Simulation summary

| compound | system | theory | average distance between the defect P atom and 3 neighboring C atoms [angstrom] | net spin magnetic moment [μ_B] |
|---|---|---|---|---|
| 4H-carborundum | pair made of Cl on the C site and P on the Si site, 4H host, defect with charge 0 and Cs point-group symmetry | r²SCAN | 1.810 | 0 |